{"formula": "one Al atom on a free-standing pristine ZrS2 monolayer with the octahedral 1T structure", "case": "at its deepest site", "xc": "r2SCAN+rVV10", "remark": "the spin state depends on the k-mesh", "atomic moment of aluminum by Hirshfeld analysis [Bohr magnetons]": 0.00, "total magnetic moment [Bohr magnetons]": 1}
{"formula": "indium gallium oxide (amorphous, 3 In per 1 Ga)", "case": "O atom (neighbours Ga at 1.85 Å (which has 4 O), In at 2.14 Å (5 O), In at 2.18 Å (5 O); 2.61 Å from the defect) at an O vacancy (charge 0; the missing O was bonded to 3 In and 1 Ga; nearest metals In at 1.5 Å, In at 2.4 Å, Ga at 2.5 Å, In at 2.6 Å and In at 2.8 Å), 1 eV broadening, energy scale calibrated to ZnO's measured peak", "xc": "r2SCAN with a full core hole", "remark": "such values missed their lab check; a learned potential made the glass; it may ionize in a larger cell; includes a lasting rearrangement of the glass", "X-ray absorption onset E_onset at the O K edge (0.25 Mb criterion) [eV]": 531.55, "O K-edge XAS centroid (528–548 eV) [eV]": 538.33, "photon energy of the 1st of 3 absorption maxima at the oxygen K edge [eV]": 533.0, "absorption peak position E_peak at the O K edge (peak 2 of 3) [eV]": 536.5, "energy of the 3rd of 3 absorption maxima at the oxygen K edge [eV]": 547.2}
{"formula": "TiO2 (anatase, 16 f.u.) with Ti partially replaced by 1 Pb and 2 Ta", "case": "lowest arrangement found, stress-free, space group P1, the ideal anatase cell's axes a ≤ b", "xc": "LDA", "remark": "not checked against measurements; the cell is polar, so this may be a frozen ferroelectric's response; includes local shifts around the defects", "polarization estimated from nominal ionic charges [μC/cm²]": 3.5}
{"formula": "product complex of the gas-phase ligand exchange Rh(C2H4)2(acac) + SiH3N(CH3)2 → Rh(N(CH3)2)(C2H4)2 + SiH3OC(CH3)(CHC(CH3)(O))", "case": "singlet; acac: acetylacetonate", "xc": "ωB97X-D3(BJ)", "d(Rh–O) for the bond broken by the reaction [Å]": 2.84, "Mayer bond order of the Rh–O bond broken in the reaction": 0.00, "d(Si–N) for the bond broken by the reaction [Å]": 1.88, "Mayer bond order of the Si–N bond broken in the reaction": 0.79, "Rh–N separation for the bond created by the reaction [Å]": 2.12, "bond order (Mayer) of the Rh–N bond formed on going from reactants to products": 0.34}
{"formula": "pristine Ru(0001) slab", "case": "band of the symmetric Ru-Ti stretch of Ti bonded to two Cl and four Ru (mixed with the symmetric Ti-Cl stretch of Cl bonded to Ru and Ti; one mode per cell) at the reacting site after the step TiCl3* → TiCl2* + Cl* (earlier: TiCl4 dissociates at its bond to Cl), 1.0 nm² cell", "xc": "r2SCAN+rVV10", "remark": "such values missed their lab check in r2SCAN+rVV10; the product may have lower forms", "harmonic normal-mode frequency [1/cm]": 317}
{"formula": "short-circuited capacitor of tetragonal P4mm PbTiO3(001) with Ni-terminated NiAl(001) electrodes", "case": "16 cation planes thick, ending in TiO2 below and PbO above, CsCl-type NiAl strained to fit the film, abrupt single-domain model, at the top electrode", "xc": "PBEsol on r2SCAN+rVV10 geometries", "remark": "the same calculation in r2SCAN+rVV10 missed its lab check; carriers spilled into the film in r2SCAN+rVV10, so barriers and fields reflect a pinned band edge, not the interface; includes any change in the interface's bonding", "change in electron Schottky barrier height on polarization reversal (P away from minus toward the electrode) [eV]": 0.45}
{"formula": "baddeleyite-type hafnium dioxide", "case": "nearest-neighbor Ca(Hf)–Zr(Hf) pair, charge -1, spin 1/2, about C1 symmetry, nucleus: O with 1 O at 2.13 Å and 4 Hf at 2.21 to 2.34 Å, 2.13 Å from the atom with the most spin", "xc": "PBEsol on HSE06 geometries", "remark": "this charge is never the stable one", "isotropic ¹⁷O HFCC [MHz]": -50.2, "anisotropic part b of the ¹⁷O hyperfine interaction (A∥ = a_iso + 2b) [MHz]": -53.3, "C_Q(¹⁷O) [MHz]": -5.18, "Voronoi spin population of the atom [electrons]": 0.339}
{"formula": "In-Ga-Zn oxide (amorphous, 1:1:4 metal atomic ratio)", "case": "Zn atom (bonded to 4 O; 2.78 Å from the defect) at interstitial H (charge -1; as a hydroxyl; nearest metals Zn at 2.5 Å, Zn at 2.7 Å, Zn at 2.8 Å, Zn at 2.8 Å and Ga at 3.0 Å)", "xc": "r2SCAN", "remark": "such values missed their lab check; a learned potential made the glass; metals trap two of the electrons, and in HSE06 such forms are almost never as stable as charge +1; the sign means little, as η is near 1", "zinc-67 quadrupolar coupling C_Q [MHz]": -20.4, "quadrupolar asymmetry parameter η_Q": 0.95}